{"formula": "TiZnGa", "case": "slab cut parallel to the (11-20) plane, roughly 8 Å in thickness, outermost Ga sites occupied by Al", "xc": "DFT (PBEsol)", "E_vac − E_F [eV]": 4.58}
{"formula": "ZrTa3Al2C2 (11-20) surface", "sg": "P3m1, no. 156", "case": "d_slab = 4.7 Å", "xc": "r²SCAN+SOC", "E_vac − E_F [eV]": 3.74}
{"formula": "FePt2Zn (1 1 0) surface", "sg": "P4/mmm, no. 123", "case": "d_slab = 3.9 Å", "xc": "HSE06 hybrid DFT", "E_vac − E_F [eV]": 4.80}
{"formula": "Ta5Mo2", "case": "slab cut parallel to the (001) plane, film thickness ~14 Å, {310}-oriented with respect to the parent cubic axes, Hf in place of the outermost Ta", "xc": "DFT (PBEsol)", "E_vac − E_F [eV]": 3.46}
{"formula": "Pd5Au (0 1 0) surface", "sg": "C2/m, no. 12", "case": "d_slab = 16.6 Å", "xc": "r2SCAN meta-GGA", "E_vac − E_F [eV]": 4.75}
{"formula": "Hf5Bi4 (0 0 1) surface", "sg": "I4/m, no. 87", "case": "d_slab = 7.6 Å", "xc": "DFT (PBEsol)", "E_vac − E_F [eV]": 4.19}
{"formula": "V3W2Mo3 (1 0 0) surface", "sg": "Immm, no. 71", "case": "d_slab = 7.7 Å", "xc": "r2SCAN meta-GGA", "E_vac − E_F [eV]": 3.99}
{"formula": "HfPt2S3Se3", "case": "arsenic substituting for sulfur (AsS) (site 2 of 3) in a sheet, 1 out of 9", "xc": "DFT-LDA", "remark": "doubtful", "E_vac − E_F [eV]": 5.73}